| crystal | space group | case | method | remark | ionization potential [eV] | measured |
|---|---|---|---|---|---|---|
| Ge5Si | Imm2 | (010) surface, 6.1 Å film, hydrogen-capped | optB88-vdW | - | 4.89 | - |
| Cd₂Hg₃SeTe₄ | Imm2 | (100) surface, 9.1 Å thick | DFT (PBEsol) | - | 5.11 | - |
| Zn₂SeS | P3m1 | (11-20) surface, 3.9 Å thick | DFT (PBE) | - | 6.06 | - |
| InGaSSe | R3m | sheet, 3 layers | optB86b-vdW | - | 5.82 | - |
| ZnSiN2 | R-3m | (11-20) surface, 8.5 Å film | DFT (PBEsol) | - | 5.33 | - |
| tetragonal SiS₂ | I-42d | (110) surface, 6.0 Å thick | PBE+D3(BJ) | - | 6.73 | - |
| wurtzite GaN | P63mc | (10-10) surface, 5.5 Å film | PBE0@PBE | - | 6.98 | GaN (P63mc): ionisation energy = 7.5 eV (p-type; sum of electron affinity and band gap) |
| Ba₂AgSb | Fm-3m | (110) surface, 8.9 Å thick | PBE+D3(BJ) | - | 2.36 | - |
| romarchite (SnO) | - | nanosheet, 4-layer | DFT-LDA | - | 4.51 | SnO (P4/nmm): ionisation energy = 4.65 eV (film, p-type, measured in air, photoelectron spectroscopy in air) |
| GaAlO₃ | R-3 | (10-11) surface, 8.1 Å thick | DFT (PBEsol) | - | 7.27 | - |
| Bi₂OS₂ | P4/nmm | nanosheet, 1 monolayer | HSE06@PBE | - | 5.20 | - |
| P-AuBr | - | nanosheet, 1 monolayer | DFT-LDA | - | 5.34 | - |
| CuInTe₂ | I-42d | (110) surface, 6.5 Å thick | DFT-LDA | - | 4.98 | - |
| AlTaO₄ | C2/m | (001) surface, 18.6 Å thick | DFT (PBE) | - | 6.85 | - |
| KMo₃Te₃ | P6₃/m | (0001) surface, 9.1 Å thick | DFT (PBEsol) | - | 4.41 | - |
| CdZnSSe | P3m1 | (11-20) surface, 4.1 Å thick | PBE0@PBE | - | 7.24 | - |
| In₃AlP₄ | P3m1 | (11-20) surface, 8.1 Å thick | DFT (PBEsol) | - | 5.51 | - |
| BaHfN₂ | R3m | (11-20) surface, 9.1 Å thick | DFT (PBE) | - | 2.85 | - |
| SiO₂ | I-4 | (110) surface, 18.8 Å thick | HSE06@PBE | - | 9.50 | SiO2 (amorphous): ionisation energy = 9.4 eV |
| MgZnSSe | P3m1 | (11-20) surface, 8.1 Å thick | DFT-LDA | - | 6.25 | - |
| MoSTe | R3m | nanosheet, 2-layer | r2SCAN meta-GGA | doubtful | 3.37 | - |
| HfZrN2Cl2 | - | Ti substituting for Zr in a sheet, 1 in 4 | DFT (PBEsol) | doubtful | 6.81 | - |
| Zn3CoBr8 | - | sheet | r2SCAN meta-GGA | - | 6.97 | - |
| BaTlSiH | P3m1 | (11-20) surface, 9.0 Å thick | DFT-LDA | - | 3.95 | - |
| alpha-SnS | Pnma | (010) surface, 8.0 Å thick | LAK | - | 5.22 | SnS (Pnma): ionisation energy = 4.71 eV (single crystal, 300 K, XPS) |
| 4H-SnS₂ | - | nanosheet, 1 monolayer | DFT-LDA | - | 6.92 | SnS2 (P-3m1): ionisation energy = 6.44 eV (single crystal, 300 K, slight surface contamination, possible band bending, XPS) |
| GeSi3H | - | sheet, with Cl for the outermost H | HSE06@PBE | - | 6.04 | - |
| TlI | - | nanosheet | DFT (PBE) | - | 5.34 | - |
| Hf2SnS6 | C2/m | sheet, 2 layers | r2SCAN+rVV10 | - | 6.86 | - |
| PbSn₂O₃ | P2₁/m | nanosheet, 1 monolayer | rev-vdW-DF2 | - | 5.11 | - |
| PbSi₂Ge₃ | P3m1 | (11-20) surface, 8.3 Å thick | DFT (PBE) | - | 4.62 | - |
| monoclinic ZnWO₄ | - | (001) surface, 7.5 Å thick | PW91 | - | 7.38 | - |